Simulation summary

Calculations on RbSm$_2$CuS$_4$ (No. 63) with r2SCAN+rVV10 (remark: 4f moments left out) yield a net magnetic moment μ of 0.00 μ_B/atom.
With r2SCAN, we obtain for Sm$_3$Ni$_4$Si$_4$I (No. 119) (remark: 4f moments left out) a net magnetic moment μ of 0.00 μ_B/atom.
With r2SCAN+rVV10, we obtain for Cs$_2$MgBeAs$_2$ (No. 72) a net magnetic moment μ of 0.00 μ_B/atom.
Calculations on Mg$_{12}$Pt$_{10}$Zn$_3$ (No. 160) with r2SCAN yield a net magnetic moment μ of 0.00 μ_B/atom.
With r2SCAN, we obtain for Co$_2$TaAl (No. 194) a net magnetic moment μ of 0.00 μ_B/atom. Measurements on Co2TaAl (phase not stated) find a saturation moment per atom of 0.375 μB (at 4.2 or 5 K).
Calculations on inverse spinel CuFe2O4 (Imma) with r2SCAN yield a net magnetic moment μ of 0.14 μ_B/atom. When CuFe2O4 (spinel, Fd-3m) is measured, the saturation moment per atom is 0.186 μB (0 K).
Calculations on Ba$_3$YIn$_2$O$_4$ (No. 11) with r2SCAN yield a net magnetic moment μ of 0.00 μ_B/atom.
With r2SCAN, we obtain for Hf4PbC3Bi (P2/m) a net magnetic moment μ of 0.00 μ_B/atom.
With r2SCAN, we obtain for V$_{13}$S$_{24}$ (No. 12) (remark: the magnetic order is undecided) a net magnetic moment μ of 0.25 μ_B/atom.
Calculations on Li$_7$Hf$_{14}$N$_{18}$ (No. 162) with r2SCAN yield a net magnetic moment μ of 0.00 μ_B/atom.
Calculations on Mg$_7$Be$_{15}$In$_2$Te$_{24}$ (No. 1) with HSEsol yield a net magnetic moment μ of 0.04 μ_B/atom.
Calculations on Hf8HgZn2C6Bi (P21/m) with r2SCAN yield a net magnetic moment μ of 0.00 μ_B/atom.